Computed values

Task: estimate the r2SCAN result for Mg2Zn2Cd2S4TeSe in Cm (1 + 1 superlattice).
Answer: cell volume per atom 24.5 Å3/atom